DFT results

r2SCAN with spin–orbit coupling run on monoclinic Ba1 Co1 O6 Te1 (#5) finished: m_orb(Co) for M ∥ [4 0 −3] = 0.015 μB, m_orb(Co) for M ∥ b = 0.035 μB